DyFeSi (P4/nmm): theory against experiment

Net moment
- experiment: 1.73 μB (saturation moment per atom, PbFCl type)
- calculated, DFT-PBEsol: 1.704 μB/atom
- calculated, HSEsol: 1.842 μB/atom
- calculated, hybrid DFT (HSE06): 1.852 μB/atom

Lattice constant c
- experiment: 6.745 Å (PbFCl type)
- calculated, DFT-PBEsol: 6.425 Å

Lattice constant a
- experiment: 3.961 Å (PbFCl type)
- calculated, DFT-PBEsol: 3.972 Å